First-principles data

A C atom (in C4H14N3Zr; bonded to 3 H and N; one of 4 alike) of the adsorbed product of the step O-Zr(NMe2)3* + NH3 → O-Zr(NH2)(NMe2)2* + HNMe2 (earlier: Zr(NMe2)4 binds at O-H and loses NMe2 as HNMe2) on silanol-terminated SiO2 (α-cristobalite, (101) face) with 4.9 single ≡Si–OH sites per nm² (areal coverage of 0.61 per square nanometer) was studied in r2SCAN on r2SCAN+rVV10 geometries (remark: the product may have lower forms), where its net Bader charge of the carbon atom in the ground state equals 0.39 e, its net Bader charge of the core-ionized carbon atom, core-hole charge included equals -0.77 e, its change in adsorbate Bader electron population from the ground state to the core-hole state (overestimates electron transfer) equals 0.08 and its spread of the C 1s initial-state shifts across like atoms (highest minus lowest) equals 0.26 eV.
A C atom (in C4H10Ga; bonded to 2 H, C and Ga, and to Al of the surface) of reacted GaEt3 (split into C4H10Ga (on Al and O) and C2H5 (on Al)) on pristine α-Al2O3(0001) (areal coverage of 0.73 per square nanometer) was studied in r2SCAN on r2SCAN+rVV10 geometries (remark: other products may be lower), where its net Bader charge of the carbon atom in the ground state equals -0.65 e, its net Bader charge of the core-ionized carbon atom, core-hole charge included equals -1.30 e and its change in adsorbate Bader electron population from the ground state to the core-hole state (overestimates electron transfer) equals 0.18.
A C atom (bonded to H, 2 C and Ru, and to Ru of the surface; one of 2 alike) of intact adsorbed (benzene)(1,3-cyclohexadiene)ruthenium on pristine ruthenium (0001) substrate (areal coverage of 0.99 per square nanometer) was studied in r2SCAN on r2SCAN+rVV10 geometries (remark: partly dissociated, with a bond stretched by over 18%; at best metastable, as a reacted form is lower), where its net Bader charge of the carbon atom in the ground state equals -0.14 e, its net Bader charge of the core-ionized carbon atom, core-hole charge included equals -1.21 e, its change in adsorbate Bader electron population from the ground state to the core-hole state (overestimates electron transfer) equals 0.86 and its spread of the C 1s initial-state shifts across like atoms (highest minus lowest) equals 0.31 eV.
A C atom (bonded to 3 H and C; 3.7 Å above the adsorbate-free surface's top heavy atom) of intact adsorbed iPrOH on clean NiAl(110) slab (areal coverage of 1.08 per square nanometer) was studied in r2SCAN on r2SCAN+rVV10 geometries, where its net Bader charge of the carbon atom in the ground state equals 0.02 e.
A C atom (bonded to 3 H and C) of gaseous iodoethane (EtI) (in the isolated-molecule limit) was studied in r2SCAN on r2SCAN+rVV10 geometries, where its net Bader charge of the carbon atom in the ground state equals 0.01 e and its net Bader charge of the core-ionized carbon atom, core-hole charge included equals -1.10 e.
Within r2SCAN on r2SCAN+rVV10 geometries, a C atom (in C6H15InN; bonded to 3 H and N; one of 2 alike) of reacted (3-dimethylaminopropyl)dimethylindium (split into C6H15InN (on O) and CH3 (on In)) on pristine surface of amorphous InGaZnO4 (areal coverage of 0.86 per square nanometer) (remark: one small patch, and a learned potential made the glass; other products may be lower) is found to have a net Bader charge of the carbon atom in the ground state of 0.24 e, a net Bader charge of the core-ionized carbon atom, core-hole charge included of -0.80 e and a change in adsorbate Bader electron population from the ground state to the core-hole state (overestimates electron transfer) of 0.11.
A C atom (bonded to 2 H, C and Ga, and to Hf of the surface) of intact adsorbed GaEt3 on hydroxylated monoclinic HfO2(-111), with 2.3 terminal OH and 2.3 bridging OH per nm² (coverage 0.76 per nm²) was studied in r2SCAN on r2SCAN+rVV10 geometries, where its net Bader charge of the carbon atom in the ground state equals -0.40 e, its net Bader charge of the core-ionized carbon atom, core-hole charge included equals -1.21 e and its change in adsorbate Bader electron population from the ground state to the core-hole state (overestimates electron transfer) equals 0.14.
A C atom (in C9H24HfN3; bonded to 3 H and C; one of 3 alike) of the adsorbed product of the step Si-H* + Hf(NEtMe)4 → Si-Hf(NEtMe)3* + HNEtMe on H/Si(100)-(2×1) (1 ML, one H per dimer atom) (areal coverage of 0.85 per square nanometer) was studied in r2SCAN on r2SCAN+rVV10 geometries (remark: the product may have lower forms), where its net Bader charge of the carbon atom in the ground state equals -0.05 e, its net Bader charge of the core-ionized carbon atom, core-hole charge included equals -1.08 e, its change in adsorbate Bader electron population from the ground state to the core-hole state (overestimates electron transfer) equals 0.15 and its spread of the C 1s initial-state shifts across like atoms (highest minus lowest) equals 0.05 eV.
A C atom (in C4H15HfN4; bonded to 3 H and N; one of 4 alike) of the adsorbed product of the step N-Hf(NMe2)3* + N2H4 → N-Hf(NMe2)2(NHNH2)* + HNMe2 (earlier: Hf(NMe2)4 binds at N-H and loses NMe2 as HNMe2) on β-Si3N4 (0001) with surface densities of 6.0 nm⁻² for NH2 and 6.0 nm⁻² for NH (areal coverage of 0.67 per square nanometer) was studied in r2SCAN on r2SCAN+rVV10 geometries (remark: the product may have lower forms), where its net Bader charge of the carbon atom in the ground state equals 0.36 e, its net Bader charge of the core-ionized carbon atom, core-hole charge included equals -0.76 e, its change in adsorbate Bader electron population from the ground state to the core-hole state (overestimates electron transfer) equals 0.11 and its spread of the C 1s initial-state shifts across like atoms (highest minus lowest) equals 0.31 eV.
A C atom (bonded to H, 2 C and Ru; one of 4 alike) of intact adsorbed tricarbonyl(1,3-cyclohexadiene)ruthenium on clean RuAl(110) slab (areal coverage of 1.00 per square nanometer) was studied in r2SCAN on r2SCAN+rVV10 geometries, where its net Bader charge of the carbon atom in the ground state equals -0.14 e, its net Bader charge of the core-ionized carbon atom, core-hole charge included equals -1.17 e, its change in adsorbate Bader electron population from the ground state to the core-hole state (overestimates electron transfer) equals 0.79 and its spread of the C 1s initial-state shifts across like atoms (highest minus lowest) equals 0.27 eV.
Within r2SCAN on r2SCAN+rVV10 geometries, a C atom (in C4H10AlO; bonded to 3 H and C; 3.7 Å above the adsorbate-free surface's top heavy atom) of reacted AlMe2(OiPr) (split into C4H10AlO (on Mo) and CH3 (on Mo)) on pristine molybdenum (110) substrate (areal coverage of 0.89 per square nanometer) (remark: other products may be lower) is found to have a net Bader charge of the carbon atom in the ground state of -0.05 e, a net Bader charge of the core-ionized carbon atom, core-hole charge included of -1.13 e and a change in adsorbate Bader electron population from the ground state to the core-hole state (overestimates electron transfer) of 0.54.
A C atom (in C5H9N2, which has no bond to the surface; bonded to 3 H and N; one of 2 alike) of reacted 1,3-dimethylimidazol-2-ylidene (turned into C5H9N2 (with H from the slab, with no bond to the surface)) on O-terminated TiN(111) (1 ML of O on the sites of the next N layer, with H on one third of the O atoms) (areal coverage of 1.08 per square nanometer) was studied in r2SCAN on r2SCAN+rVV10 geometries (remark: an idealized termination; other products may be lower; the hole is probably overscreened in this small cell; a charge-transfer final state, so the main line may lie higher), where its net Bader charge of the core-ionized carbon atom, core-hole charge included equals -0.80 e and its change in adsorbate Bader electron population from the ground state to the core-hole state (overestimates electron transfer) equals 0.76.
A C atom (bonded to H, 2 C and Co; one of 5 alike) of intact adsorbed CoCp(CO)2 on bare Cu(111) (coverage 1.14 per nm²) was studied in r2SCAN on r2SCAN+rVV10 geometries, where its net Bader charge of the carbon atom in the ground state equals -0.11 e, its net Bader charge of the core-ionized carbon atom, core-hole charge included equals -1.27 e, its change in adsorbate Bader electron population from the ground state to the core-hole state (overestimates electron transfer) equals 0.80 and its spread of the C 1s initial-state shifts across like atoms (highest minus lowest) equals 0.13 eV.